{"compound": "Cs2EuV4O12", "space_group": "P4/mmm, #123", "method": "r2SCAN", "mean atoms-in-molecules (AIM) charge on Cs [e]": 0.89, "mean atoms-in-molecules (AIM) charge on Eu [e]": 1.94, "mean atoms-in-molecules (AIM) charge on V [e]": 2.24, "mean atoms-in-molecules (AIM) charge on O [e]": -1.06}